Within HSE06@PBE, AlB2N3 (Cmc21) is found to have a calculated energy gap of 5.8 eV. monoclinic PdNi3Si4 (Pm, #6) (uniaxial strain ε = +2.4% along [001]) was studied in DFT (r2SCAN), where its calculated energy gap equals 0.0 eV. Within AM05, Fe2GeS2Se (Pc) (-0.8% uniaxial strain along [001]) is found to have a calculated energy gap of 0.3 eV. Within PBE0, monoclinic InTaS2Se2 (Pm, #6) (+1% biaxial (100) strain at constant perpendicular cell length) is found to have a calculated energy gap of 1.4 eV. Within PBE+D3(BJ), monoclinic Mo3ReS4Se4 (Pm, #6) (under biaxial strain of -1.2% in the (001) plane) is found to have a calculated energy gap of 0.0 eV. rhombohedral ScYAl2O6 (R32, #155) (under an applied pressure of 4.5 GPa) was studied in DFT (LDA), where its calculated energy gap equals 4.0 eV. Within DFT (r2SCAN), orthorhombic Ga3AlP2As2 (Amm2, #38) (uniaxial strain ε = -1.2% along [010]) is found to have a calculated energy gap of 1.5 eV. Within PBE0, triclinic Sc3Al2InN6 (P-1, #2) (ordering with P-1 symmetry, 43% of pairs unlike) is found to have a calculated energy gap of 3.3 eV.